DFT results

The etch step H(g) → H (on the site's neighbour Ge), with the surface's Ge-Ge parted (the first reaction of H• near the Ge-Ge back bond of (*Ge)(*Si)(*SiH)GeH) on Si0.5Ge0.5(100)-(2×1), with one H on each dimer atom (near the site: one Ge that starts bonded to Si at 2.38, Ge at 2.44, Ge at 2.44 and Ge at 2.46 Å, 1.22 nm² cell) was studied in r²SCAN+rVV10 (remark: one random arrangement of the alloy), where its dipole change Δμ per cell along the outward surface normal (adsorbed-product state minus starting surface) equals -0.06 e Å. Within r²SCAN+rVV10, the etch step (*O)3SiF + HCl(g) → (*O)2SiClF + *OH (HCl breaking the Si-O back bond) on α-quartz SiO2(10-10) with 7.6 × 10¹⁴ vicinal silanols cm⁻² (computational cell spanning 1.31 nm² in the surface plane) is found to have a dipole change Δμ per cell along the outward surface normal (adsorbed-product state minus starting surface) of -0.11 e Å. Within r²SCAN+rVV10, the etch step *La + *OH + HF(g) → *La-F + H2O(g) (HF turning OH into H2O; once the site has reacted with 1 HF) on bare hexagonal La2O3(0001) (computational cell spanning 1.20 nm² in the surface plane) is found to have a change in supercell dipole along the outward surface normal, from the pre-reaction surface to the post-reaction surface free of gaseous products of -0.07 e Å. The etch step (*Ge)GeH2(OH) + HF(g) → *GeH + GeH2F(OH)(g) (HF breaking the last Ge-Ge back bond) on H-terminated Ge(111) (one H per surface Ge atom) (computational cell spanning 1.25 nm² in the surface plane) was studied in r²SCAN+rVV10, where its out-of-plane dipole change per cell at the transition state (relative to the surface before reaction, positive outwards) equals 0.11 e Å, its Hirshfeld atomic charge q(F) of the reacting atom at the TS equals -0.24 e, its Hirshfeld atomic charge q(H) of the reacting atom at the TS equals 0.00 e and its change in supercell dipole along the outward surface normal, from the pre-reaction surface to the post-reaction surface free of gaseous products equals 0.14 e Å. The reaction N-H* + Si3H8 → N-SiH2(SiH3)* + SiH4 (first ligand exchange) on β-Si3N4(0001) surface with 6.0 NH2/nm² and 6.0 NH/nm² (calculated in a cell of 1.50 square nanometers) was studied in r²SCAN+rVV10 (remark: the saddle covers only part of the step), where its surface-normal dipole of the simulation cell at the TS minus that of the surface before reaction (positive outwards) equals -0.80 e Å, its Hirshfeld atomic charge q of the N reaction center at the transition state equals -0.22 e and its Hirshfeld atomic charge q of the H reaction center at the transition state equals 0.03 e. Within r²SCAN+rVV10, the etch step *AlCl + Cl2(g) → *AlCl-Cl + Cl (on 1 Al), where Cl is shared with Al (Cl2 splitting its Cl-Cl bond; once the site has reacted with 1 Cl2) on bare AlN(10-10) (0.93 nm² cell) (remark: the saddle covers only a later part of the step) is found to have an out-of-plane dipole change per cell at the transition state (relative to the surface before reaction, positive outwards) of -0.27 e Å. Within r²SCAN+rVV10, the etch step *In + *OH + HF(g) + H2O(g) → *In-F + H2O(g) + H2O(g) (HF turning OH into H2O, with H2O as the proton's relay) on hydroxylated bixbyite In2O3(111), with 3.4 bridging OH per nm² (1.78 nm² cell) is found to have a change in supercell dipole along the outward surface normal, from the pre-reaction surface to the post-reaction surface free of gaseous products of -0.24 e Å. The etch step (*Si)SiCl3 + H2O(g) → *SiH + SiCl3(OH)(g) (H2O breaking the last Si-Si back bond; once the site has reacted with 2 Cl2) on (2×1)-reconstructed Si(100) surface with each dimer atom capped by a single Cl (computational cell spanning 1.18 nm² in the surface plane) was studied in r²SCAN+rVV10 (remark: includes the strain of a crowded layer; may include the relief of strain in an etched pit), where its change in supercell dipole along the outward surface normal, from the pre-reaction surface to the post-reaction surface free of gaseous products equals 0.06 e Å.